formula  symmetry  theory  result
NiCuZn6  I4/mmm  r2SCAN  Ni 3d PDOS per atom integrated over occupied states 9.1; mean energy of the filled nickel 3d states measured from the Fermi level -1.75 eV; Cu 3d PDOS per atom integrated over occupied states 9.8; mean energy of the filled copper 3d states measured from the Fermi level -3.54 eV; Zn 3d PDOS per atom integrated over occupied states 10; mean energy of the filled zinc 3d states measured from the Fermi level -7.93 eV
alpha-lead tetragermanate  -  r2SCAN  Ge 4p PDOS per atom integrated over occupied states 1.0; Ge 4p-band center vs. VBM (occupied states) -4.03 eV; O 2p PDOS per atom integrated over occupied states 5.0; O 2p-band center vs. VBM (occupied states) -2.25 eV
Ag14 In1 Mg1  Amm2, #38  r2SCAN  Ag 4d PDOS per atom integrated over occupied states 9.9; mean energy of the filled silver 4d states measured from the Fermi level -4.87 eV; In 5s PDOS per atom integrated over occupied states 1.5; mean energy of the filled indium 5s states measured from the Fermi level -6.09 eV; In 5p PDOS per atom integrated over occupied states 2.9; mean energy of the filled indium 5p states measured from the Fermi level -3.24 eV
Al1 Au5 Bi1  P4/mmm, #123  r2SCAN  Bi 6p PDOS per atom integrated over occupied states 3.3; mean energy of the filled bismuth 6p states measured from the Fermi level -3.26 eV
Mo1 Se2 Te2 W1  P3m1, #156  r2SCAN+rVV10  Te 5p PDOS per atom integrated over occupied states 4.1; Te 5p-band center vs. VBM (occupied states) -3.27 eV; Se 4p PDOS per atom integrated over occupied states 4.2; Se 4p-band center vs. VBM (occupied states) -3.91 eV
Nb1 O1 Sc1 Zr2  P4/mmm, #123  r2SCAN  Sc 3d PDOS per atom integrated over occupied states 1.7; mean energy of the filled scandium 3d states measured from the Fermi level -1.91 eV; Zr 4d PDOS per atom integrated over occupied states 3.0; mean energy of the filled zirconium 4d states measured from the Fermi level -1.68 eV; Nb 4d PDOS per atom integrated over occupied states 4.3; mean energy of the filled niobium 4d states measured from the Fermi level -1.27 eV
CeP2O7  P212121  r2SCAN  O 2p PDOS per atom integrated over occupied states 4.9; O 2p-band center vs. VBM (occupied states) -2.40 eV
Na4 Pb1 Si2 Te6  C2, #5  r2SCAN+rVV10  Te 5p PDOS per atom integrated over occupied states 4.7; Te 5p-band center vs. VBM (occupied states) -1.83 eV